DFT results

[r2SCAN+rVV10] (10-1)-oriented monoclinic InAs2Se6 surface (space group No. 15): work function = 5.8 eV
[DFT-r2SCAN] NaCoPtO4 (space group Imma): position of the strongest infrared absorption line = 547 cm^-1, integrated molar absorption coefficient of the strongest IR line = 1067 km/mol per formula unit, summed intensity of all IR-active modes per unit volume = 39.84 km/mol per Å³, strength of the most intense infrared absorption line normalised to the summed strength of all lines = 34 %, frequency of the highest optical mode at q = 0 neglecting LO–TO splitting = 656 cm^-1
[DFT-r2SCAN] rhombohedral BaNd3CuTe4 (space group No. 160): second-highest principal plasma energy divided by the highest = 0.98, solar absorption efficiency of a flat surface = 64 %, daylight transmittance at a film thickness of 10 nm = 55 %, plasmonic quality factor −ε1/ε2 at 633 nm = 0.00, 633 nm reflectivity = 27 %, difference in %R between polarizations (λ = 633 nm) = 6 points
[DFT-r2SCAN] orthorhombic Zr4O5N2 (space group No. 42): magnetic moment per atom = 0.0 μB/atom
[DFT-r2SCAN] triclinic Mg5ZrTa2N8 (space group No. 1): bulk modulus B = 192 GPa
[DFT-r2SCAN] tetragonal BeGaBO4 (space group No. 82): r2SCAN-BTE κl ∥ a at 300 K = 57.07 W/m·K, b-axis κl at T = 300 K obtained by solving the BTE with the r²SCAN functional = 57.07 W/m·K, phonon thermal conductivity along the c axis at 300 K from r2SCAN Boltzmann transport calculations = 72.80 W/m·K, phonon mean-free-path at a normalised accumulated thermal conductivity of 0.5 at 300 K (Peierls–Boltzmann equation, r²SCAN) = 248.4 nm, Tr(κL)/3 of the isotopically pure material at 300 K (BTE, r2SCAN functional) = 64.39 W/m·K, proportion of heat-carrying phonon scattering due to four-phonon interactions in an r2SCAN BTE calculation at 300 K = 2.3 %
[r2SCAN+U] rhombohedral LiCr(CO3)2 (space group No. 148) (remark: the magnetic order is undecided): largest site-resolved magnetic moment = 2.48 Bohr magnetons, saturation magnetic polarisation Js = 0.39 T, energy by which FM order is favored over the best competing order = 0.0 meV per magnetic atom
[r2SCAN+rVV10] tetragonal MgAl2Te4 (space group No. 82): atomic volume = 32 Å³/atom